Calculated properties

[r2SCAN] monoclinic Ti₃Al₇ (#12), (510) surface plane (remark: on (510), next to Ti): activation barrier E_a for H₂(ads) dissociation calculated with the r2SCAN functional = 0.09 eV
[r2SCAN] cubic La₃PI₃ (#214), (100) surface plane (remark: on (100), next to La): activation barrier E_a for H₂(ads) dissociation calculated with the r2SCAN functional = 0.58 eV, dissociative adsorption barrier of gas-phase H₂ (r2SCAN) = 0.42 eV, final-state energy for H₂ dissociation onto adjacent sites (r2SCAN) = -0.75 eV, H₂ dissociation TS energy (r2SCAN) = 0.42 eV